Mo(110), with half a layer of O in threefold hollows (2×1), surface Mo atom (bonded to O and 10 Mo, and to C of the adsorbate; 1.1 Å below the adsorbate-free surface's top heavy atom) beside intact adsorbed 3-hexyne, coverage 0.89 per nm²
functional: RPBE ΔSCF on r²SCAN+rVV10 geometries
remark: its lab check passed, but had no case like this; a bond of the surface opens
core-level Mo 3d5/2 binding energy (from the Fermi level, calibrated to one measured line): 228.18 eV
core-level Mo 3d5/2 binding-energy shift (relative to the substrate's own line): 0.29 eV